DFT results

At the r2SCAN (VASP, unrelaxed, k points: 2) level, the P-for-Si substitution at plane 5, site 1 (4-fold coordinated by Si) in a-Ti0.50Si0.50-on-Si contact sample 17 shows a segregation energy ΔE_seg vs. bulk of -0.29 eV and a change in electron Schottky barrier height of -0.959 eV.
At the HSE06 with spin–orbit coupling level, P_Si at the a-Ti0.50(Si,Ge)0.50/Si0.5Ge0.5 contact (sample 7, plane 3, site 1, neighbours: 3 Ge, 1 Si) shows a segregation energy ΔE_seg vs. bulk of -0.7 eV and a change in electron Schottky barrier height of -0.950 eV.